Computed values

ωB97X-D3(BJ) predicts that TS(Ru(CO)4 + H2O → RuH(OH)(CO)4, gas-phase oxidative addition) (reaction path with spin multiplicity 1) has a magnitude of the imaginary frequency of 1389 cm-1 and a total Hirshfeld charge on the first reactant's atoms of 0.19 e.
ωB97X-D3(BJ) gives the transition state for the gas-phase silylation reaction GeH4 + SiH4 → GeH3SiH3 + H2 (reaction path with spin multiplicity 1) a magnitude of the imaginary frequency of 1657 cm-1, a Ge-H distance (additional bond between the two reactants) of 3.03 Å, a Ge-H Mayer bond order (additional bond between the two reactants) of 0.13, a H-Si distance (additional bond between the two reactants) of 1.63 Å, a H-Si Mayer bond order (additional bond between the two reactants) of 0.42 and a total Hirshfeld charge on the first reactant's atoms of 0.06 e.
ωB97X-D3(BJ) gives TS(PtCl2(CO) + CH3OH → PtH(CH3O)Cl2(CO), gas-phase oxidative addition) (reaction path with spin multiplicity 1) a magnitude of the imaginary frequency of 723 cm-1, a C-O distance (additional bond between the two reactants) of 3.85 Å, a C-O Mayer bond order (additional bond between the two reactants) of 0.14, a Cl-H distance (additional bond between the two reactants) of 1.80 Å, a Cl-H Mayer bond order (additional bond between the two reactants) of 0.31 and a total Hirshfeld charge on the first reactant's atoms of 0.18 e.
ωB97X-V gives the transition state of the gas-phase silylation Ni(acac)2 + SiH4 → Ni(SiH3)(acac) + Hacac (triplet path; Hacac: acetylacetone (enol), acac: acetylacetonate) a magnitude of the imaginary frequency of 895 cm-1, a Ni-H distance (additional bond between the two reactants) of 1.80 Å, a Ni-H Mayer bond order (additional bond between the two reactants) of 0.18, a total Hirshfeld charge on the first reactant's atoms of 0.07 e and a net spin population on the first reactant's atoms of 1.83.
ωB97X-D3(BJ) predicts that the transition state of the gas-phase protolysis TiF4 + H2O2 → Ti(OOH)F3 + HF (singlet path) has a magnitude of the imaginary frequency of 489 cm-1 and a total Hirshfeld charge on the first reactant's atoms of -0.15 e.
ωB97X-D3(BJ) predicts that the activated complex in the gas-phase protolytic reaction between NbBr5 and N2H4 that yields Nb(NH2NH)Br4 and HBr (step 1 of 2 on the singlet surface) has a magnitude of the imaginary frequency of 51 cm-1, a Br-H distance (additional bond between the two reactants) of 2.17 Å, a Br-H Mayer bond order (additional bond between the two reactants) of 0.22 and a total Hirshfeld charge on the first reactant's atoms of -0.34 e.
ωB97X-D3(BJ) gives the transition state for the gas-phase silylation reaction MoI4 + SiH4 → Mo(SiH3)I3 + HI (S = 1 pathway) a magnitude of the imaginary frequency of 513 cm-1, a total Hirshfeld charge on the first reactant's atoms of 0.02 e and a net spin population on the first reactant's atoms of 1.99.
ωB97X-D3(BJ) gives the transition state for the gas-phase silylation reaction HfCl4 + Si2H6 → Hf(SiH3)Cl3 + SiH3Cl (reaction path with spin multiplicity 1) a magnitude of the imaginary frequency of 213 cm-1, a Hf-Si distance (additional bond between the two reactants) of 2.83 Å, a Hf-Si Mayer bond order (additional bond between the two reactants) of 0.33, a Hf-H distance (additional bond between the two reactants) of 2.24 Å, a Hf-H Mayer bond order (additional bond between the two reactants) of 0.18 and a total Hirshfeld charge on the first reactant's atoms of -0.06 e.
ωB97X-D3(BJ) gives the activated complex of the bimolecular gas-phase abstraction in which TiCl4 and SiCl3 react to form TiCl3 and SiCl4 (on the S = 1/2 spin surface) a magnitude of the imaginary frequency of 114 cm-1, a Ti-Si distance (additional bond between the two reactants) of 2.75 Å, a Ti-Si Mayer bond order (additional bond between the two reactants) of 0.45, a total Hirshfeld charge on the first reactant's atoms of -0.06 e and a net spin population on the first reactant's atoms of 0.61.
ωB97X-D3(BJ) gives the transition state of the gas-phase ligand exchange Ti(N(CH3)2)4 + Si2H6 → TiH(N(CH3)2)3 + CH3N(CH3)SiH2SiH3 (singlet path) a magnitude of the imaginary frequency of 81 cm-1, a Ti-Si distance (additional bond between the two reactants) of 2.94 Å, a Ti-Si Mayer bond order (additional bond between the two reactants) of 0.16 and a total Hirshfeld charge on the first reactant's atoms of 0.20 e.
ωB97X-D3(BJ) predicts that TS(CuCl + NH3 → CuH(NH2)Cl, gas-phase oxidative addition) (S = 1 pathway) has a magnitude of the imaginary frequency of 1640 cm-1, a total Hirshfeld charge on the first reactant's atoms of 0.04 e and a net spin population on the first reactant's atoms of 1.16.
ωB97X-D3(BJ) gives the transition state of the gas-phase protolysis Rh(CH2CHCH2)3 + HCl → Rh(CH2CHCH2)2Cl + CH3CHCH2 (singlet path) a magnitude of the imaginary frequency of 1097 cm-1 and a total Hirshfeld charge on the first reactant's atoms of 0.37 e.
ωB97X-D3(BJ) predicts that the transition state of the gas-phase oxygen transfer MoOCl3 + CO → MoCl3 + CO2 (on the S = 1/2 spin surface) has a magnitude of the imaginary frequency of 674 cm-1, a Mo-C distance (additional bond between the two reactants) of 2.02 Å, a Mo-C Mayer bond order (additional bond between the two reactants) of 0.74, a total Hirshfeld charge on the first reactant's atoms of 0.08 e and a net spin population on the first reactant's atoms of 0.98.
ωB97X-D3(BJ) gives TS(Ir(CH2CHCH2)(CO)3 + SiH2Cl2 → Ir(CH2CHCH2)(SiH2Cl)Cl(CO)3, gas-phase oxidative addition) (reaction path with spin multiplicity 1) a magnitude of the imaginary frequency of 164 cm-1 and a total Hirshfeld charge on the first reactant's atoms of 0.07 e.
ωB97X-D3(BJ) predicts that the transition state of the gas-phase reaction HfCpCl3 + Si(OH)(OSiH3)3 → Hf(OSi(OSiH3)3)CpCl2 + HCl (singlet path; second reactant: a molecular model of a lone silanol; surface modeled: silica) has a magnitude of the imaginary frequency of 294 cm-1 and a total Hirshfeld charge on the first reactant's atoms of 0.17 e.
ωB97X-D3(BJ) predicts that the transition state of the gas-phase ligand exchange TiCl4 + SiH3N(CH3)2 → Ti(N(CH3)2)Cl3 + SiH3Cl (singlet path) has a magnitude of the imaginary frequency of 134 cm-1 and a total Hirshfeld charge on the first reactant's atoms of -0.07 e.